Simulation summary

Crystal, System, Method, Remark, Result
graphite(0001) surface, "one impact of a neutral 14 eV Ar atom, incidence angle 60° from the surface normal, impact parameters 1.38 and 1.31 Å to two top-layer C atoms, slab at 0 K, depth measured from the topmost host atom, positive inward", r2SCAN molecular dynamics, "one trajectory, not a mean", depth of the projectile (at 43.9 fs) -1.95 Å; depth of the projectile (at 51.4 fs) -1.91 Å; depth of the projectile (at 70.5 fs) -2.13 Å; depth of the projectile (at 89.8 fs) -2.59 Å; depth of the projectile (at 118.5 fs) -3.37 Å; depth of the projectile (at 137.7 fs) -3.90 Å
cubic boron nitride, "Sb at the B position (Sb_{B}), 1E20 defects/cc, defect charge +2, free-carrier scattering off", r2SCAN + T-matrix and Boltzmann transport, this method missed its lab check on dopants that give free carriers, mean phonon-defect scattering rate from the mass change alone (3 THz) 2.8 ns⁻¹; mean phonon-defect scattering rate from the mass change alone (4 THz) 15 ns⁻¹; mean phonon-defect scattering rate from the mass change alone (6 THz) 660 ns⁻¹; mean phonon-defect scattering rate from the mass change alone (8 THz) 250 ns⁻¹; mean phonon-defect scattering rate from the mass change alone (12 THz) 66 ns⁻¹; mean phonon-defect scattering rate from the mass change alone (16 THz) 57 ns⁻¹
α-cristobalite SiO2(101) surface with 4.9 single silanol groups per nm², "O atom (in CH3O3S; bonded to S, and to Si of the surface) of the adsorbed product of the step OH* + MeSO3H → O3SMe* + H2O, 0.61 nm⁻² coverage", HSE06 ΔSCF on r2SCAN+rVV10 geometries, not checked against measurements; the product may have lower forms, core-level O 1s binding-energy shift (relative to O bonded to S in gaseous MeSO3H) 0.90 eV
aqueous cleavage of the Si-O bond of Si(OH)3-OAl(OH)3⁻ (a cluster model of a silicate of Al) by HF with H3O⁺, "extra explicit H2O: 3, etchant: 1 mol/L, preassociated, mechanism: associative", LC-ωPBE-D3(BJ)/SMD//B3LYP-D4, "this method missed its lab check; in ωB97M-V/SMD it lies below a neighboring minimum, so is no barrier from that side; includes the metal's uptake of water; the metal may hold too few waters; forms with a further bridge, which can be much lower, were left out", "Gibbs energy of the second transition state relative to the separated reactants (2 H transfers, 25 °C) -3.6 kJ/mol; Gibbs energy of the fourth transition state relative to the separated reactants (H transfer, 25 °C) -3.2 kJ/mol"
interstitial H in amorphous InGaZnO4 of low density (4.75 g/cm³), "charge +1, as a hydroxyl whose O is bonded to Ga at 1.81 Å, Zn at 1.98 Å, with the next O 2.37 Å from H", r2SCAN meta-GGA, a learned potential made the glass; this method's wavenumbers just missed their lab check, harmonic O-H stretch wavenumber 3732 cm-1; O-H bond length 0.966 Å; Bader charge of H 0.62 e
gaseous AgCl(OH2), -, PBE0-D3(BJ), -, Ag-Cl distance (centre to ligand) 2.271 Å; Ag-O distance (centre to ligand) 2.218 Å; intrinsic atomic orbital charge on the central Ag 0.55 e; Bader charge on the central Ag 0.51 e
a-InZnO (In:Zn = 1:5), "O atom (bonded to 2 In and 2 Zn; 3.19 Å from the defect) at an O vacancy (charge 0; the missing O was bonded to 3 In and 2 Zn; nearest metals In at 1.5 Å, Zn at 2.2 Å, Zn at 2.3 Å, In at 2.6 Å and In at 2.6 Å)", LAK on r2SCAN geometries, such values missed their lab check; a learned potential made the glass, quadrupole coupling C_Q of ¹⁷O -2.29 MHz
bare Mo(110), "MoCl5 adsorbed, 1.12 nm² cell", transition-state theory on rev-vdW-DF2//r2SCAN+rVV10, "this method missed its lab check on desorption; a lower, reacted state exists; its electronic state is in doubt", Arrhenius activation energy of molecular desorption (250 °C) 6.20 eV; log10 of the rate constant of molecular desorption in s⁻¹ (150 °C) -56.2; log10 of the rate constant of molecular desorption in s⁻¹ (250 °C) -42.0; log10 of the rate constant of molecular desorption in s⁻¹ (350 °C) -32.5; log10 of the rate constant of molecular desorption in s⁻¹ (450 °C) -25.6
an isolated pair of neutral Na and Sb atoms, "lowest electronic state found, relative to the separate atoms", scalar-relativistic ωB97M-V, not checked against measurements, interaction energy (1.1 Å apart) 62.84 eV; interaction energy (1.2 Å apart) 41.24 eV; interaction energy (1.3 Å apart) 27.79 eV; interaction energy (1.4 Å apart) 19.20 eV; interaction energy (1.5 Å apart) 13.55 eV; interaction energy (1.6 Å apart) 9.725 eV
rock salt GaN with Ca on 4.17% of the cation sites and Zr on 4.17% of the cation sites, "stress-free, one quasi-random Ga44Ca2Zr2N48 cell", r2SCAN+rVV10, this method missed its lab check, energy relative to the wurtzite phase 736.3 meV per formula unit
amorphous indium gallium zinc oxide with an atomic ratio of In:Ga:Zn = 4:1:1, "O atom (bonded to 3 In and 1 Zn at 1.94 to 2.28 Å), defect-free, melt-quenched sample 3", HSE06 on r2SCAN geometries, such values missed their lab check; a learned potential made the glass, quadrupole coupling C_Q of ¹⁷O 3.79 MHz
ZnO:Al (P6₃mc) with [Al] = 8.8×10²⁰ cm⁻³ (2.08% of Zn sites), "periodic charge-neutral doping, pristine r2SCAN lattice constants, SOC not included", r2SCAN meta-GGA, the same calculation in HSE06 missed its lab check, rise of the absorption edge (undoped host with as many electrons in rigid bands) 1.176 eV; optical effective mass (undoped host with as many electrons in rigid bands) 0.437 m_e; unscreened plasma energy (undoped host with as many electrons in rigid bands) 1.67 eV